4H-SiC (P63mc), P on C's site next to a vacancy of C, on the hexagonal site of C and the quasi-cubic site of C, net spin 1 μB at charge +2 and 0 μB at charge +1, in a metastable form at charge +2 by HSE06 (remark: such barriers missed their lab check, and real ones can be far lower) -> Marcus activation energy for electron capture by the defect in charge state +2 1.05 eV, classical barrier for hole capture at charge state +1 (configuration-coordinate diagram) 0.07 eV, activation barrier for capture of a hole at charge +1, Marcus model 0.06 eV
cubic diamond (C), boron-vacancy complex (BC–VC), net spin moment: 2 μB for charge -1, 1 μB for charge -2 by HISS (remark: the pair isn't bound at some charges; such barriers missed their lab check, and real ones can be far lower) -> Marcus activation energy for electron capture by the defect in charge state -1 1.22 eV
beta-Ga2O3 (C2/m), N on O's site next to a vacancy of O, on the O site with 4 Ga neighbours at a mean 2.01 Å and the O site with 4 Ga neighbours at a mean 2.01 Å, net spin 1 μB at charge +2 and 0 μB at charge +1, in a metastable form at charge +2 by DD-r2SCAN (remark: the host also self-traps holes; such barriers missed their lab check, and real ones can be far lower) -> activation barrier for capture of a hole at charge +1, Marcus model 0.01 eV
diamond cubic Si (Fd-3m), Pt on Si's site next to interstitial C, net spin 1 μB at charge +1 and 0 μB at charge 0, in a metastable form at charge 0 by HISS (remark: the same atoms are lower as another defect; a lower electronic state was found; such barriers missed their lab check, and real ones can be far lower) -> Marcus activation energy for electron capture by the defect in charge state +1 0.97 eV, classical barrier for hole capture at charge state 0 (configuration-coordinate diagram) 0.60 eV, activation barrier for capture of a hole at charge 0, Marcus model 0.56 eV